Computed values

## ordered In0.8Ga0.2As in I-4, (1 0 0) surface plane, 14.2 Å film
r²SCAN results
γ_surf: 0.9 J/m²

## Nb2Ni in I4/mcm, (1 0 0) surface plane, 9.2 Å film
r²SCAN results
E_vac − E_F: 3.6 eV

## La2Fe2O3S2 in I4/mmm, (1 0 0) surface plane, 7.9 Å film
GGA-PBEsol results
density of states N(E) averaged over approximately E_F ± 0.2 eV: 0.417 states/eV per atom
spin polarization P close to the Fermi level: -73.14 %
maximum local spin moment: 2.972 μB

## SrLaNiO4 in I4mm, (1 0 0) surface plane, 3.8 Å film
PBEsol+DMFT results
largest screened d-shell local moment in the paramagnetic phase: 0.943 μB
max. instantaneous d moment: 1.389 μB
ratio of the quasiparticle effective mass to the band mass: 3.125

## NbPt7 in C2/m, neutral Nb antisite on the Pt site (NbPt) (next to 2 Nb and 10 Pt), 32-atom cell
r²SCAN results
average outward displacement of the defect's nearest neighbors: -0.019 angstrom
largest atomic shift in the host crystal: 0.141 angstrom

## spinel GeCu2O4 in I4_1/amd, Mo on the Cu site (MoCu), 1 in 8
GGA-PBEsol results
remark: doubtful: it relaxed to a cell whose proportions differ from the given one's by over 8%
substitutional energy: -2.0 eV

## CaScCu2Ge2 in P-3m1, (11-20) surface plane, 4.2 Å film
DFT-LDA results
remark: doubtful: it includes the strain energy of another functional's geometry
γ_surf: 1.4 J/m²

## Mg3BN3 in P4/mmm, Cd on the B site (CdB), 1 in 4
GGA-PBEsol results
M_tot per cell: 1 μB
maximum local spin moment: 0.229 μB

## perovskite ErMnO3, (0 0 1) surface plane, 5.2 Å film
HSE12s results
maximum local spin moment: 3.760 μB

## YZnGa2 in P4/mmm, neutral Ga antisite on the Zn site (GaZn), 32-atom cell, from the pure elements
HSE results
remark: doubtful: it includes the strain energy of another functional's geometry
formation energy: -0.3 eV

## Ni in R-3m
PBEsol+DMFT results
largest screened d-shell local moment in the paramagnetic phase: 0.325 μB
max. instantaneous d moment: 1.041 μB
ratio of the quasiparticle effective mass to the band mass: 2.244

## MgAg3Zn3, (0001) film, about 9 Å thick (on the ordered crystal's own axes), with Cu for the outermost Ag
HSE results
E_vac − E_F: 4.3 eV